Si–Si bond rupture in aqueous medium with F⁻ as the etching species (silicon represented by the cluster SiH(SiH3)2–SiH3), 2 added explicit waters, c(etchant) = 1 mol/L, along the associative path / DLPNO-CCSD(T)/CBS//B3LYP-D4 plus ωB97M-V/SMD solvation (remark: this method missed its lab check) / ΔG(separated reactants → product complex) at 25 °C: -16.0 kJ/mol
Hf(NH)Br3* → HfNBr3* + H* on Hf/N-terminated HfN(100) / RPBE//rev-vdW-DF2 / ETS − EIS, with the adsorbed reactant as initial state: 1.85 eV
4H-SiC (P63mc), As on Si's site next to Cl on C's site, on the hexagonal site of C and the hexagonal site of Si, net spin 0 μB at charge 0 and 1 μB at charge -1 / HISS + one-dimensional multiphonon theory with HSE06 coupling (remark: depends on the cell's size; the carrier changes its orbital on the way; such values missed their lab check badly, and real capture can be far faster) / direct multiphonon electron capture cross-section at 300 K, charge state 0: 2.1e-16 cm²
single Al adatom on monolayer h-BN under 3% of biaxial tension / HSE06//r²SCAN+rVV10 (remark: the same calculation in r2SCAN+rVV10 missed its lab check on barriers) / lowest-barrier direction's hop activation energy: 0.029 eV
2-atom Pd cluster on the Ir(111) surface, energetically preferred flat adsorption geometry / r²SCAN+rVV10 / shortest Pd-Pd distance in the cluster: 2.77 angstrom / closest contact with a surface Ir atom: 2.58 angstrom / net Bader charge of the cluster: 0.05 e / cluster-projected net spin moment, Hirshfeld scheme: 0.0 Bohr magnetons / E_adh, frozen free-cluster reference (positive = bound): 6.95 eV
AlN(10-10) fully covered with Al–NH2 and N–H groups (one adsorbate per top-layer Al or N), band of the bend of NH bonded to Al and Hf (mixed with the antisymmetric Al-N stretch of NH bonded to three Al; the lower in wavenumber of 2 such; one mode per cell) at the reacting site after the step N-H* + Hf(NEtMe)4 → N-Hf(NEtMe)3* + HNEtMe, A_cell = 0.9 nm² / rev-vdW-DF2 (remark: not checked against measurements; the product may have lower forms) / out-of-plane IR intensity per cell: 3.1 km/mol
O vacancy near the nitrided SiO2/4H-SiC interface (polar faces), 5.6 Å into the amorphous SiO2 from interface 1, the Si face, (0001), of 4H-SiC against nitrided SiO2, total charge 0, reaction: Si-Si + H2O → Si-OH + H-Si / DFT-HSE06 (remark: one path at one site in one model; may include a change elsewhere in the stack; not checked against measurements) / energy barrier from the initial state to the transition state: 1.07 eV / Ea,rev: 3.37 eV / ΔE_rxn: -2.30 eV
AlOF (amorphous), ligand transfer F* + AlCl(CH3)2 → Cl* + AlF(CH3)2, which hands Cl to a top Al atom (originally bonded to 4 F and 2 O), A = 1.39 nm² per surface cell / RPBE//r²SCAN+rVV10 (remark: r2SCAN+rVV10 missed its lab check on barriers; a higher saddle may lie on the way; a lower path may exist; a more strongly bound state lies off this path; one site of one small amorphous model; the barrier may be largely the molecule's release from another site; the starting site has a lower form) / highest overall barrier between any state and a later state, with the desorption step counted: 1.99 eV
reaction Si2H6* → 2 SiH3* on Co/Si-terminated CoSi(100) precovered with 2.6 acac per nm², 1.56 nm² cell, acac: acetylacetonate / RPBE//rev-vdW-DF2 (remark: the barrier may be too high, as the path starts above the reactants' lowest state) / ETS − E(separately adsorbed products): 0.61 eV / ETS relative to the gas-phase reactant: 0.93 eV
Si–N bond cleavage in SiF3-NHSi(OH)3 (silicon nitride cluster model) via acid hydrolysis with aqueous H3O⁺, 3 added explicit waters, c(etchant) = 1 mol/L, along the associative path / r²SCAN-D4/SMD//B3LYP-D4 (remark: this method missed its lab check) / Gibbs free energy change for forming the third intermediate (adduct) from the isolated reactants at 25 °C: 1.6 kJ/mol / ΔG(isolated reactants → Si–N cleavage TS4) at 25 °C: 17.0 kJ/mol / ΔG(separated reactants → product complex) at 25 °C: -35.0 kJ/mol
reaction cyclo[C(CHC)CCHCHCH]* → cyclo[C(CH)CCHCHCH]* + C* on Al-terminated Ni2Al3(10-11) / RPBE//rev-vdW-DF2 / ETS − EIS, with the adsorbed reactant as initial state: 1.08 eV
amorphous indium gallium zinc oxide with an atomic ratio of In:Ga:Zn = 2:1:1, O atom (bonded to 1 Ga and 2 Zn; 3.71 Å from the defect) at an O vacancy (charge +2; the missing O was bonded to 3 In and 1 Ga; nearest metals In at 2.2 Å, In at 2.3 Å, Ga at 2.4 Å, In at 2.5 Å and In at 3.3 Å) / LAK on r²SCAN geometries (remark: such values missed their lab check; a learned potential made the glass) / ¹⁷O quadrupolar coupling constant C_Q: 5.17 MHz